Calculated properties

MACE-MPA-0 (machine-learned potential) gives monoclinic Mn5Au7 (C2/m, no. 12) a shear modulus (VRH average) of 35.19 GPa, a polycrystalline Young's modulus (Hill) of 95.44 GPa, a Hill-averaged Poisson ratio of 0.356, an aggregate compressional wave velocity VP of 3.409 km s⁻¹, a polycrystalline transverse sound velocity of 1.611 km s⁻¹ and a Debye characteristic temperature from elastic data of 210.4 K.
PET-OMat-S (machine-learned potential) predicts that tetragonal Mg4Sb2N (I4/mmm, no. 139) (on the lattice of Mg4Bi2N) has a shear modulus (VRH average) of 24.39 GPa, a polycrystalline Young's modulus (Hill) of 62.76 GPa, a C11 of 68.55 GPa, a C12 of 41.23 GPa, a C13 of 36.35 GPa and a C33 of 76.20 GPa.
r2SCAN gives SrSnF6 (R-3m) (remark: doubtful: the cell is unstable against strain in DFT) a shear modulus (VRH average) of 16.34 GPa, a polycrystalline Young's modulus (Hill) of 45.21 GPa, a C11 of 88.81 GPa, a C12 of 68.79 GPa, a C13 of 34.34 GPa and a C33 of 130.8 GPa.
MACE-MPA-0 (machine-learned potential) gives tetragonal Sr4Hf3O10 (I4/mmm, no. 139) a shear modulus (VRH average) of 84.02 GPa, a polycrystalline Young's modulus (Hill) of 210.9 GPa, a C11 of 295.8 GPa, a C12 of 63.62 GPa, a C13 of 75.97 GPa and a C33 of 270.1 GPa.
BEEF-vdW predicts that orthorhombic Cd2PtO4 (Cmmm, no. 65) has a shear modulus (VRH average) of 40.42 GPa, a polycrystalline Young's modulus (Hill) of 106.6 GPa, a Hill-averaged Poisson ratio of 0.318, an aggregate compressional wave velocity VP of 4.449 km s⁻¹ and a polycrystalline transverse sound velocity of 2.297 km s⁻¹.
PET-MAD-S 1.6 (machine-learned potential) gives Hf2NbB4 (Immm) a shear modulus (VRH average) of 168.6 GPa, a polycrystalline Young's modulus (Hill) of 391.2 GPa, a Hill-averaged Poisson ratio of 0.160, an aggregate compressional wave velocity VP of 6.319 km s⁻¹, a polycrystalline transverse sound velocity of 4.019 km s⁻¹ and a Debye characteristic temperature from elastic data of 587.8 K.
PET-OMat-S (machine-learned potential) predicts that orthorhombic KBiHf2O6 (Amm2, no. 38) has a shear modulus (VRH average) of 70.36 GPa, a polycrystalline Young's modulus (Hill) of 180.1 GPa, a Hill-averaged Poisson ratio of 0.280, an aggregate compressional wave velocity VP of 5.331 km s⁻¹, a polycrystalline transverse sound velocity of 2.949 km s⁻¹ and a Debye characteristic temperature from elastic data of 402.2 K.
PET-OMat-S (machine-learned potential) predicts that Ta4V3CrFe4 (P2/m) has a shear modulus (VRH average) of 78.52 GPa, a polycrystalline Young's modulus (Hill) of 208.0 GPa, a Hill-averaged Poisson ratio of 0.324, an aggregate compressional wave velocity VP of 5.106 km s⁻¹, a polycrystalline transverse sound velocity of 2.603 km s⁻¹ and a Debye characteristic temperature from elastic data of 362.4 K.
PET-MAD-S 1.6 (machine-learned potential) gives tetragonal Cd3MgS3Se (P4/mmm, no. 123) a shear modulus (VRH average) of 37.99 GPa, a polycrystalline Young's modulus (Hill) of 97.80 GPa, a C11 of 128.4 GPa, a C12 of 50.82 GPa, a C13 of 50.63 GPa and a C33 of 128.6 GPa.
PET-OMat-S (machine-learned potential) predicts that orthorhombic Nb3VCr2Co2 (Cmcm, no. 63) has a shear modulus (VRH average) of 53.03 GPa, a polycrystalline Young's modulus (Hill) of 145.3 GPa, a maximum phonon frequency at Γ (simulation cell) of 303.3 cm-1, a total-energy difference E − E(ordered I4mm) of -0.834 meV/atom, a Hill-averaged Poisson ratio of 0.370 and an aggregate compressional wave velocity VP of 5.612 km s⁻¹.
PET-MAD-S 1.6 (machine-learned potential) gives cubic ZrIn6 (Fm-3m, no. 225) a shear modulus (VRH average) of 23.03 GPa, a polycrystalline Young's modulus (Hill) of 59.91 GPa, a C11 of 78.81 GPa, a C12 of 35.72 GPa, a C44 of 24.08 GPa and a Hill-averaged Poisson ratio of 0.301.
GFN1-xTB (tight binding) gives Pb5STe4 (R-3m) a shear modulus (VRH average) of 49.37 GPa, a polycrystalline Young's modulus (Hill) of 127.2 GPa, a C11 of 169.9 GPa, a C12 of 42.32 GPa, a C13 of 89.33 GPa and a C33 of 119.8 GPa.
PET-MAD-S 1.6 (machine-learned potential) predicts that triclinic Na2TlInBr4 (P-1, no. 2) has a shear modulus (VRH average) of 8.17 GPa, a polycrystalline Young's modulus (Hill) of 21.59 GPa, a maximum phonon frequency at Γ (simulation cell) of 156.1 cm-1, an energy difference ΔE with respect to the P2/m arrangement having 46% dissimilar-atom pairs of 21.17 meV/atom, a Hill-averaged Poisson ratio of 0.322 and an aggregate compressional wave velocity VP of 2.644 km s⁻¹.
r2SCAN predicts that rhombohedral NaLiPb2Cl6 (R3, no. 146) has a shear modulus (VRH average) of 8.33 GPa, a polycrystalline Young's modulus (Hill) of 22.17 GPa, a C11 of 35.18 GPa, a C12 of 21.69 GPa and a C13 of 15.53 GPa.
PET-OMAD-S (machine-learned potential) predicts that orthorhombic LiSnNO (Pmmn, no. 59) (on the lattice of LiTiNO) has a shear modulus (VRH average) of 120.1 GPa, a polycrystalline Young's modulus (Hill) of 304.5 GPa, a Hill-averaged Poisson ratio of 0.268, an aggregate compressional wave velocity VP of 7.247 km s⁻¹, a polycrystalline transverse sound velocity of 4.080 km s⁻¹ and a Debye characteristic temperature from elastic data of 650.7 K.
PET-OMat-S (machine-learned potential) predicts that rhombohedral K5CuP2 (R-3m, no. 166) has a shear modulus (VRH average) of 12.34 GPa, a polycrystalline Young's modulus (Hill) of 30.55 GPa, a C11 of 35.39 GPa, a C12 of 16.90 GPa, a C13 of 5.66 GPa and a C33 of 47.70 GPa.